Calculated properties

compound, symmetry, functional, elastic shear modulus [GPa], Young's modulus [GPa]
Rh1 Ta1 Te4, Pmn2₁, r2SCAN+rVV10, 19, 48
Ba1 Ge2 Pt1, Cmcm, r²SCAN, 35, 91